- Hf₆GeAs₂ (space group P31m, #157), neutral As vacancy, 27-atom cell, from the pure elements: r2SCAN E_form 4.4 eV